According to r2SCAN+rVV10, the reaction O-[C4H12NSi]* + HfCp2Cl2 → O-Hf(C5H5)2Cl* + [C4H12NSi]Cl (HfCp2Cl2 = dichlorobis(cyclopentadienyl)hafnium) at a full inhibitor layer of bis(dimethylamino)dimethylsilane (bound by SiMe2(NMe2)2 + H* → SiC4H12N* + C2H7N; 2.1 per nm²) on amorphous SiO2 with 4.1 OH/nm² (cell footprint 1.45 nm²) (remark: one patch of a glass that a learned potential made; the slab has a lower form) has a net Bader charge of the reacting O atom at the TS of -1.59 e, a net Bader charge of the reacting Si atom at the TS of 2.96 e, a net Bader charge of the reacting Hf atom at the TS of 2.26 e and a net Bader charge of the reacting Cl atom at the TS of -0.73 e.